First-principles data

- gas-phase oxidative addition Ir(C2H4)(acac) + H2O → IrH(C2H4)(acac)(OH), acac: acetylacetonate: ωB97X-D3(BJ) O–H distance in the product (broken bond) 2.93 Å, BO_Mayer(O–H) of the broken bond in the product 0.02, product Ir-O bond length (bond formed by the reaction) 1.94 Å, MBO of the newly formed Ir–O bond in the product 0.94, product Ir-H bond length (bond formed by the reaction) 1.53 Å, MBO of the newly formed Ir–H bond in the product 0.96
- gaseous H2O, name: water: ωB97X-D3(BJ) O–H distance (center to ligand) 0.961 Å, H–O–H interatomic angle 105 °
- reactant complex of the gas-phase oxidative addition Ir(C2H4)(acac) + H2O → IrH(C2H4)(acac)(OH), singlet; acac: acetylacetonate: ωB97X-D3(BJ) O-H bond length (bond that breaks during the reaction) 0.97 Å, MBO of the O–H bond that breaks in the reaction 0.95, Ir-O bond distance (bond that forms during the reaction) 2.14 Å, Mayer bond order of the new Ir–O bond made by the reaction 0.40, Ir-H bond distance (bond that forms during the reaction) 2.52 Å, Mayer bond order of the new Ir–H bond made by the reaction 0.00
- transition state of the gas-phase oxidative addition Ru(tmm)(CO)2 + CH3OH → RuH(CH3O)(tmm)(CO)2, singlet path; tmm: trimethylenemethane: ωB97X-D3(BJ) d(O–H) of the breaking bond 1.67 Å, O-H Mayer bond order (breaking bond) 0.17, distance between the Ru and O atoms of the bond being made 2.10 Å, MBO of the forming Ru–O bond 0.58, distance between the Ru and H atoms of the bond being made 1.59 Å, MBO of the forming Ru–H bond 0.60
- reactant complex of the gas-phase oxidative addition Ir(acac) + CH3OH → IrH(CH3O)(acac), singlet; acac: acetylacetonate: ωB97X-D3(BJ) O-H bond length (bond that breaks during the reaction) 0.97 Å, MBO of the O–H bond that breaks in the reaction 0.95, Ir-O bond distance (bond that forms during the reaction) 2.13 Å, Mayer bond order of the new Ir–O bond made by the reaction 0.34, Ir-H bond distance (bond that forms during the reaction) 2.54 Å, Mayer bond order of the new Ir–H bond made by the reaction 0.00
- gas-phase oxidative-addition TS for Co(CO)2(NO) + H2O → CoH(OH)(CO)2(NO), via the spin-singlet route: ωB97X-D3(BJ) (remark: spin-contaminated) d(O–H) of the breaking bond 1.68 Å, O-H Mayer bond order (breaking bond) 0.20, distance between the Co and O atoms of the bond being made 1.96 Å, MBO of the forming Co–O bond 0.72, distance between the Co and H atoms of the bond being made 1.45 Å, MBO of the forming Co–H bond 0.67